Computed values

| Compound | Symmetry | Case | Method | Result |
|---|---|---|---|---|
| B6La4O15 | C2/c, monoclinic | - | LDA | area-weighted mean surface energy from the Wulff construction 0.98 J m⁻²; percentage of total facet area from the dominant form in the equilibrium morphology 36 %; flatness of the equilibrium crystal shape 1.14; elongation of the Wulff shape 1.389; Wadell sphericity of the Wulff polyhedron 0.87; formation energy of a 5 nm nanoparticle -3.210 eV per atom |
| FeMoTa6 | Pm-3, cubic | - | r²SCAN | area-weighted mean surface energy from the Wulff construction 2.716 J m⁻²; flatness of the equilibrium crystal shape 1; elongation of the Wulff shape 1; Wadell sphericity of the Wulff polyhedron 0.98; formation energy of a 5 nm nanoparticle 0.374 eV per atom |
| BaF5In | P212121, orthorhombic | - | r²SCAN | area-weighted mean surface energy from the Wulff construction 0.396 J m⁻²; percentage of total facet area from the dominant form in the equilibrium morphology 58 %; flatness of the equilibrium crystal shape 1.23; elongation of the Wulff shape 1.24; Wadell sphericity of the Wulff polyhedron 0.84; formation energy of a 5 nm nanoparticle -3.366 eV per atom |
| Sb8Te9 | R-3m, rhombohedral | - | rev-vdW-DF2 | area-weighted mean surface energy from the Wulff construction 0.32 J m⁻²; percentage of total facet area from the dominant form in the equilibrium morphology 48 %; flatness of the equilibrium crystal shape 2.21; elongation of the Wulff shape 1; Wadell sphericity of the Wulff polyhedron 0.82; formation energy of a 5 nm nanoparticle -0.007 eV per atom |
| Ca2RuSi2 | Immm, orthorhombic | - | r²SCAN | area-weighted mean surface energy from the Wulff construction 1.019 J m⁻²; percentage of total facet area from the dominant form in the equilibrium morphology 33 %; flatness of the equilibrium crystal shape 1.02; elongation of the Wulff shape 1.6; Wadell sphericity of the Wulff polyhedron 0.91; formation energy of a 5 nm nanoparticle -0.396 eV per atom |
| ordered Hg0.8Cd0.2Te0.2S0.8 | I-4m2, tetragonal | face: (1 1 10) | r²SCAN+rVV10 | area-weighted mean surface energy from the Wulff construction 0.327 J m⁻²; percentage of total facet area from the dominant form in the equilibrium morphology 28 %; flatness of the equilibrium crystal shape 1.32; elongation of the Wulff shape 1; Wadell sphericity of the Wulff polyhedron 0.91; formation energy of a 5 nm nanoparticle -0.217 eV per atom |
| Pr3CuSi2 | Pnma | - | r²SCAN | area-weighted mean surface energy from the Wulff construction 1.01 J m⁻²; percentage of total facet area from the dominant form in the equilibrium morphology 33 %; flatness of the equilibrium crystal shape 1.11; elongation of the Wulff shape 1.18; Wadell sphericity of the Wulff polyhedron 0.94; formation energy of a 5 nm nanoparticle -0.430 eV per atom |
| Sc3In2Te6 | C2/m | - | r²SCAN | area-weighted mean surface energy from the Wulff construction 0.22 J m⁻²; percentage of total facet area from the dominant form in the equilibrium morphology 52 %; flatness of the equilibrium crystal shape 2.608; elongation of the Wulff shape 1.04; Wadell sphericity of the Wulff polyhedron 0.76; formation energy of a 5 nm nanoparticle -1.002 eV per atom |
| Ta2VC3 | P-3m1 | - | r²SCAN | area-weighted mean surface energy from the Wulff construction 1.539 J m⁻²; percentage of total facet area from the dominant form in the equilibrium morphology 100 %; flatness of the equilibrium crystal shape 1.01; elongation of the Wulff shape 1; Wadell sphericity of the Wulff polyhedron 0.81; formation energy of a 5 nm nanoparticle -0.463 eV per atom |
| Ni2YZr | Pmma, orthorhombic | - | r²SCAN | area-weighted mean surface energy from the Wulff construction 1.44 J m⁻²; percentage of total facet area from the dominant form in the equilibrium morphology 38 %; flatness of the equilibrium crystal shape 1.06; elongation of the Wulff shape 1.08; Wadell sphericity of the Wulff polyhedron 0.94; formation energy of a 5 nm nanoparticle -0.156 eV per atom |
| ZrTaN | P4/nmm | - | PBEsol | area-weighted mean surface energy from the Wulff construction 2.20 J m⁻²; percentage of total facet area from the dominant form in the equilibrium morphology 38 %; flatness of the equilibrium crystal shape 1.097; elongation of the Wulff shape 1; Wadell sphericity of the Wulff polyhedron 0.87; formation energy of a 5 nm nanoparticle -0.992 eV per atom |
| InNZr2 | P63/mmc, hexagonal | - | PBEsol | area-weighted mean surface energy from the Wulff construction 1.73 J m⁻²; percentage of total facet area from the dominant form in the equilibrium morphology 44.8 %; flatness of the equilibrium crystal shape 1; elongation of the Wulff shape 1.2; Wadell sphericity of the Wulff polyhedron 0.93; formation energy of a 5 nm nanoparticle -0.985 eV per atom |